DFT results

ωB97X-D3(BJ) run on the gas-phase abstraction BBr3 + GeH3 → BBr2 + GeH3Br finished: activation entropy at 298 K and 1 bar relative to the separated reactants on the doublet surface = -146.0 J/(mol K), ZPE correction to the doublet barrier height measured from the isolated reactants = 7.0 kJ mol⁻¹
ωB97X-D3(BJ) run on homogeneous gas-phase protolytic reaction between W(OH)Cl5 and H2O producing W(OH)2Cl4 and HCl finished: activation entropy at 298 K and 1 bar relative to the separated reactants on the singlet surface = -161.8 J/(mol K), ZPVE term in the enthalpy barrier for the singlet channel with respect to infinitely separated reactants = -1.0 kJ mol⁻¹
ωB97X-D3(BJ) run on protolytic cleavage of a ligand from ReCl5 by HN(CH3)2 yielding Re(N(CH3)2)Cl4 and HCl in the gas phase finished: ΔS‡(298 K, 1 bar) from separated reactants on the triplet surface = -167.9 J/(mol K), zero-point energy contribution to the activation enthalpy relative to the separated reactants on the triplet pathway = -9.7 kJ mol⁻¹
ωB97X-D3(BJ) run on addition reaction Cu(acac)(g) + NH3(g) → CuH(acac)(NH2)(g), acac: acetylacetonate finished: ΔS‡(298 K, 1 bar) from separated reactants on the triplet surface = -127.0 J/(mol K), zero-point energy contribution to the activation enthalpy relative to the separated reactants on the triplet pathway = -17.1 kJ mol⁻¹
ωB97X-D3(BJ) run on homogeneous gas-phase protolytic reaction between HfFI3 and HI producing HfI4 and HF finished: activation entropy at 298 K and 1 bar relative to the separated reactants on the singlet surface = -148.9 J/(mol K), ZPVE term in the enthalpy barrier for the singlet channel with respect to infinitely separated reactants = -1.0 kJ mol⁻¹
ωB97X-D3(BJ) run on the gas-phase abstraction BCl3 + GeH3 → BCl2 + GeH3Cl finished: activation entropy at 298 K and 1 bar relative to the separated reactants on the doublet surface = -140.1 J/(mol K), ZPE correction to the doublet barrier height measured from the isolated reactants = 6.4 kJ mol⁻¹
ωB97X-D3(BJ) run on homogeneous gas-phase protolytic reaction between In(CH3)2I and HI producing In(CH3)I2 and CH4 finished: activation entropy at 298 K and 1 bar relative to the separated reactants on the singlet surface = -141.5 J/(mol K), ZPVE term in the enthalpy barrier for the singlet channel with respect to infinitely separated reactants = -0.4 kJ mol⁻¹
PBE0-D3(BJ) run on gas-phase reaction SiF3N(CH3)2 → CH3NCH2 + SiHF3 (remark: the same calculation in ωB97M-V missed its lab check on main-group barriers) finished: one-step entropy of activation (298 K, 1 bar) = 6 J/(mol K)